Computed values

ScMnGe (space group P4/nmm, tetragonal)
functional: HSE06 hybrid DFT
density of states within about 0.2 eV of the Fermi level: 0.350 states/eV per atom
spin polarisation near the Fermi level: -55.96 %
largest spin moment on one atom: 3.842 μB

CoPtNiSi3 (space group Pmm2, orthorhombic), (100) in-plane biaxial strain of +1%, no out-of-plane cell relaxation
functional: r2SCAN meta-GGA
density of states within about 0.2 eV of the Fermi level: 0.527 states/eV per atom
energy relative to the unstrained cell: 3.029 meV/atom
mean in-plane stress, positive in tension: 3.667 GPa

TiMo4Ge3 (space group I4/mmm, tetragonal), keeping the TiRu4Ge3 lattice
functional: optB88-vdW
density of states within about 0.2 eV of the Fermi level: 0.913 states/eV per atom

VRe8 (space group I4/mmm, tetragonal)
functional: HSE06 hybrid DFT
density of states within about 0.2 eV of the Fermi level: 0.688 states/eV per atom